First-principles data

| Compound | System | Theory | Remark | Adsorption energy of the intact molecule, negative when bound [eV] |
|---|---|---|---|---|
| a-SiO2 slab with 4.1 surface OH per nm² | MoCl5 adsorbed on a full inhibitor layer of butyltrihydroxysilane (bound by Si(nBu)(OH)3 + H* → SiC4H11O2* + H2O; 2.8 per nm²), cell footprint 1.45 nm² | r²SCAN+rVV10 | not checked against measurements; one patch of a glass that a learned potential made; the slab has a lower form | -1.09 |